compound	space group	functional	result
intermetallic MnFePtCo9	No. 156	SevenNet-0 (machine-learned potential)	atomic volume 11.4 Å^3/atom
cadmium indium gallium oxide CdInGaO4	No. 74	LDA	computed Eg 0.86 eV